r2SCAN + one-dimensional multiphonon theory with HSE06 coupling predicts that a defect pair of hydrogen in an interstitial position and a zirconium-for-hafnium substitution in monoclinic hafnium oxide [P2<sub>1</sub>/c] (total magnetic moment 0 μB for q = +1 and 1 μB for q = 0) (remark: one charge is never the lowest (negative U); from an extrapolated curve; near or past the s-wave limit, so it only shows fast capture; such values missed their lab check badly, and real capture can be far faster) has a direct multiphonon-emission cross section for conduction-band electron capture at 300 K, q = +1 of 1.4e-13 cm².